CH$_{3}$F* on mixed Ru/Si-terminated RuSi(110) (CsCl structure) by rev-vdW-DF2 -> internal C-H bond length of the adsorbate 1.10 Å, internal C-F bond length of the adsorbate 1.41 Å
neutral Si–N hydrolysis of Si(NH$_{2}$)F$_{2}$-NH$_{2}$ (Si3N4 cluster model) in water, 3 additional explicit water molecules, pure water, associative mechanism by ωB97M-V/SMD//B3LYP-D4 (remark: this method missed its lab check; in ωB97M-V/SMD it lies below a neighboring minimum, so is no barrier from that side) -> free energy of the Si–O bond-forming transition state TS1 relative to the isolated reactants at 25 °C 31.5 kJ/mol, Gibbs energy ΔG of transition state 2 (transfer of hydrogen) relative to the infinitely separated reactants at 25 °C 37.2 kJ/mol, ΔG(TS3, 2 H transfers) vs. separated reactants at 25 °C 35.5 kJ/mol
the gas-phase dissociation NiH → Ni + H by r2SCAN-D4//ωB97X-D3(BJ) (remark: not checked against measurements; the double hybrid and the other functionals disagree; an electronic state is unsure) -> BDE(0 K) 2.80 eV
CCHCHO/Ir(111) adsorption system by rev-vdW-DF2 -> shortest adsorbate-to-substrate C–Ir bond distance 1.97 Å, shortest adsorbate-to-substrate O–Ir bond distance 2.10 Å, r(C–C) within the adsorbate 1.44 Å, longest intra-adsorbate C-H bond length 1.10 Å, internal C-O bond length of the adsorbate 1.26 Å
amorphous In-Zn mixed oxide with a molar In-to-Zn ratio of 1:2, Zn atom (neighbours O at 1.95, 1.97, 2.02 and 2.03 Å; H at 1.68 Å; nearest metal Zn at 2.84 Å; 1.68 Å from the defect) at interstitial H (charge 0; as H on metal; nearest metals Zn at 1.7 Å, In at 2.4 Å, Zn at 2.8 Å, In at 2.9 Å and Zn at 3.1 Å) by DFT (r2SCAN) (remark: a learned potential made the glass; the structure isn't a minimum in HSE06; this form is never the stable one in HSE06) -> s-orbital spin population in the atom's PAW sphere -0.015 electrons, p-orbital spin population in the atom's PAW sphere -0.006 electrons, spin-up minus spin-down d occupation in the atom's PAW sphere 0.112 electrons
gas-phase dissociation SnCl3(NEt2) → SnCl2(NEt2) + Cl by PBE0-D3(BJ)//ωB97X-D3(BJ) (remark: not checked against measurements) -> BDE(0 K) 3.22 eV
CH$_{3}$NH* → CH$_{3}$N* + H* on the Ni/Si-terminated NiSi(010) surface (lattice parameters b < a < c) by rev-vdW-DF2 -> N-H separation at the saddle point for the dissociating bond 1.57 Å, transition-state imaginary-mode wavenumber with immobile slab atoms, sign dropped 875 cm^-1, Bader charge on the adsorbate in the transition state (net) -1.18 e, zero-point energy correction to the forward activation energy -0.22 eV
single gas-phase pair of neutral Ca and Nb atoms, lowest unrestricted SCF solution located by scalar-relativistic r2SCAN -> net number of unpaired spins at a separation of 0.25 Å 3, net number of unpaired spins at a separation of 0.3 Å 5, net number of unpaired spins at a separation of 0.35 Å 3, net number of unpaired spins at a separation of 0.4 Å 3, net number of unpaired spins at a separation of 0.45 Å 3, net number of unpaired spins at a separation of 0.5 Å 1
adsorbate-free W(110) surface, ordered monolayer of the carboxylic acid C7H6O2 (R-COOH → RCOO* + ½ H2, R = phenyl), coverage 4.04 molecules nm⁻², 2 per surface cell by rev-vdW-DF2 (remark: not checked against measurements) -> grafting energy per molecule from the vapour onto the ungrafted surface (favourable when negative) -2.48 eV, SAM formation energy per area vs the unfunctionalized surface and gas-phase precursor (favorable when negative) -10.0 eV/nm², work function of the unfunctionalized surface 5.08 eV
β-Ga$_{2}$O$_{3}$:Ta (C2/m) with [Ta] = 3.2×10²¹ cm⁻³ (8.33% of the Ga sites), neutral dopant in a periodic supercell, site coordinated by 6 O, undoped r2SCAN lattice parameters, without SOC by HSE06 on r2SCAN geometries (remark: not checked against measurements; dopant states pin the Fermi level, so the carrier count is an estimate) -> band velocity relative to the undoped band's (corrected for the array's band folding, conduction band, at the level that 0.5 electrons per dopant would reach) 0.99, spectral weight kept by the unfolded band (conduction band, at the level that 0.5 electrons per dopant would reach) 90 %, share of the band on Ta (conduction band, at the level that 0.5 electrons per dopant would reach) 4.9 %, share of the band on the replaced atom before doping (conduction band, at the level that 0.5 electrons per dopant would reach) 4.2 %
interstitial H in amorphous In-Zn oxide (In:Zn = 1:3), charge +1, as a hydroxyl whose O is bonded to Zn at 1.95 Å, Zn at 2.11 Å, In at 2.19 Å, with the next O 1.45 Å from H by DFT (r2SCAN) (remark: a learned potential made the glass; this method's wavenumbers just missed their lab check) -> harmonic O–H bond-stretching wavenumber 2305 cm^-1, oxygen–hydrogen bond length 1.039 Å, Bader charge of the hydrogen atom 0.63 e
e + NbCl$_{5}$(CO) → CO + NbCl$_{5}$+ + 2e (dissociative ionization, gas phase) by B2GP-PLYP-D3(BJ)//ωB97X-D3(BJ) (remark: not checked against measurements) -> thermodynamic threshold energy at 0 K 10.53 eV
the gas-phase dissociative ionization e⁻ + CHBr2 → CBr2⁺ + H + 2 e⁻ by PBE0-D3(BJ)//ωB97X-D3(BJ) (remark: not checked against measurements) -> thermodynamic threshold energy at 0 K 12.45 eV
gas-phase dissociation HfCp2Me2⁺ → HfCp2Me⁺ + CH3 by ωB97M-V//ωB97X-D3(BJ) (remark: not checked against measurements) -> ΔE$_{diss}$(0 K) 0.67 eV
amorphous In-Ga-Zn-O (In:Ga:Zn = 1:1:4), O atom (neighbours Zn at 1.84 Å (which has 3 O), Zn at 1.94 Å (4 O), Zn at 1.95 Å (4 O); 2.95 Å from the defect) at an O vacancy (charge +1; the missing O was bonded to 1 Ga and 3 Zn; nearest metals Ga at 1.7 Å, Zn at 1.7 Å, Zn at 2.2 Å, Zn at 2.6 Å and Zn at 2.9 Å) by HSE06 on r2SCAN geometries (remark: a learned potential made the glass; this form is never the stable one in HSE06) -> s-orbital spin population in the atom's PAW sphere 0.003 electrons, p-orbital spin population in the atom's PAW sphere 0.066 electrons
S-for-Ru substitution at the CSL interface of RuAl(110) and WC-type TaN(0001) (Ta-terminated), solute coverage 1 atom per 1.51 nm², 6:10 coincidence cell, 24.7° rotation, TaN strained 1.6% and -0.5% by RPBE (remark: not checked against measurements; an idealized interface, with no sites tried inside the TaN; the solute relaxes over 1 Å off that site) -> min E$_{seg}$ vs. substitutional solute in bulk RuAl (E$_{seg}$ < 0: segregation favored) -1.36 eV
silicon-I, point defect $\mathrm{Sc_{Si}}$, q = +1, Sc relaxed off-site, no electron–phonon scattering, defect density 1e20 cm⁻³ by HSE06 (partly with r2SCAN force constants) + T-matrix and Boltzmann transport (remark: the same calculation in r2SCAN missed its lab check on dopants that give free carriers; rough, as its electronic state depends on the k-points; rough, as it relaxed to another structure than r2SCAN's; that move may be an artifact of one k-point; rough, as its distortion may be an artifact of one k-point) -> κ$_{L}$ reduction at room temperature 70 %, Δ(1/κ) at room temperature 13 m K/kW
amorphous Ga-Zn mixed oxide with a molar Ga-to-Zn ratio of 1:1, Zn atom (neighbours O at 1.97, 2.00, 2.09, 2.10 and 2.12 Å; nearest metal Ga at 2.88 Å; 4.78 Å from the defect) at an O vacancy (charge +1; the missing O was bonded to 2 Ga and 1 Zn; nearest metals Ga at 1.9 Å, Zn at 2.2 Å, Ga at 2.9 Å, Ga at 3.0 Å and Ga at 3.6 Å) by DFT (r2SCAN) (remark: not checked against measurements; a learned potential made the glass; the isotropic part lacks core polarization; this form is never the stable one in HSE06) -> Fermi contact term a$_{iso}$ for ⁶⁷Zn 8.6 MHz, smallest-magnitude principal value of the ⁶⁷Zn hyperfine tensor 6.1 MHz, principal value of A(⁶⁷Zn) with the second-largest magnitude 8.1 MHz, largest-magnitude principal value of the ⁶⁷Zn hyperfine tensor 11.5 MHz
Mo3Si [Pm-3n], randomly placed Mo vacancies, 12.0 per 100 lattice sites, or 16% of the Mo sites by r2SCAN on PBEsol geometries -> approximate Si share of the projected DOS at the Fermi level 3 %, approximate Mo share of the projected DOS at the Fermi level 97 %
the reaction SiFI2* → SiFI* + I* on Co/Si-terminated CoSi(100) by rev-vdW-DF2 -> Si-I separation at the saddle point for the dissociating bond 4.41 Å, transition-state imaginary-mode wavenumber with immobile slab atoms, sign dropped 19 cm^-1, Bader charge on the adsorbate in the transition state (net) -0.13 e, zero-point energy correction to the forward activation energy -0.01 eV
initially bare RuAl(110), after adsorbing 8.0 F per nm², 1.00 nm² cell by r2SCAN+rVV10 (remark: a rebuilt layer, which a real surface needn't reach; r2SCAN+rVV10's magnetism here may be an artefact) -> mean Bader charge of added F bonded to 2 Al -0.95 e, mean F-Al bond length for added F bonded to 2 Al 1.855 Å
AlN(0001), with NH2 on three in four of the top Al atoms and NH3 on the rest, reaction N-H* + Ru(chd)(CO)3 → N-Ru(CO)3(chd·H)* (with further changes of bonds; Ru(chd)(CO)3 = tricarbonyl(1,3-cyclohexadiene)ruthenium), 1.00 nm² cell by optB88-vdW//r2SCAN+rVV10 (remark: not checked against measurements; includes a surface proton's move; other bonds change too; the polar slab has an unscreened field) -> reaction energy to the adsorbed products, relative to the separated reactants 1.28 eV
N(CH$_{3}$)$_{2}$ adsorbate layer on the Si termination of C49-TiSi$_{2}$(021) (axis convention a < c < b), slab cell with a surface area of 1.36 nm² by rev-vdW-DF2 (remark: not checked against measurements; the surface itself rearranges; may be far too high, as forms that rebuild the surface were set aside) -> E$_{f}$/adsorbate (mean) at 6.6 per nm², gas references CH$_{4}$, NH$_{3}$ and H$_{2}$ 1.87 eV, E$_{f}$/adsorbate (mean) at 7.4 per nm², gas references CH$_{4}$, NH$_{3}$ and H$_{2}$ 2.23 eV
aqueous [PO2(OH)2]⁻, tetrahedral, singlet by B3LYP-D4/C-PCM with no outer waters -> r(O–H) for the most positive H 0.972 Å, zero-point energy 96.7 kJ/mol, phosphorus coordination number (CN) 4